Calculated properties

## glassy GeSe2, reaction Se-Se + H2S → Se-SH + H-Se of one molecule with one Se-Se bond, at one 2.36 Å bond picked as typical, with the attacked Se bonded to 1 Ge and 1 Se, and the leaving Se to 1 Se and 1 Ge at an angle of 101° to the bond
rev-vdW-DF2 on r2SCAN+rVV10 geometries results
remark: barely checked against measurements; a learned potential made the glass; other bonds change too; probably about 0.2 eV too low, to judge by coupled cluster on molecules; the highest of 2 saddles; a higher saddle may lie on the way
saddle-point energy (isolated molecule + pristine glass taken as zero): 1.06 eV
transition-state energy above the molecule's lowest state beside the bond: 1.40 eV